First-principles data

Task: estimate the LAK result for niobium tantalum titanium oxide (NbTaTi$_2$O$_8$) (C2/m, No. 12) (remark: doubtful: it includes the strain energy of another functional's geometry).
Answer: mixing energy relative to NbTi$_3$O$_8$ and NbTa$_3$O$_8$ in the C2/m structure -36.18 meV atom⁻¹